Task: estimate the r²SCAN+rVV10 result for Al2Cl8Eu (space group P2/c).
Answer: Eu-projected mean phonon frequency 78 cm^-1, Al-projected mean phonon frequency 366 cm^-1 and Cl-projected mean phonon frequency 173 cm^-1

Task: estimate the r²SCAN+U result for CaMoO3 (space group P21/c).
Answer: Ca-projected mean phonon frequency 206 cm^-1, Mo-projected mean phonon frequency 249 cm^-1 and O-projected mean phonon frequency 413 cm^-1

Q: What does r²SCAN+U give for BaCrO8P2 (space group C2/m)?
A: The first moment of the normalized phonon density of states is 473 cm^-1, the Debye temperature θD from the average phonon frequency is 908 K, the width of the largest phonon bandgap is 183 cm^-1, the ZPE is 88.0 meV per atom and the cv at 298 K is 0.523 J/(g K).

Q: What does r2SCAN meta-GGA give for La4MnOSe6 (space group P6_3mc)?
A: The La-projected mean phonon frequency is 106 cm^-1, the Mn-projected mean phonon frequency is 124 cm^-1, the O-projected mean phonon frequency is 330 cm^-1 and the Se-projected mean phonon frequency is 127 cm^-1.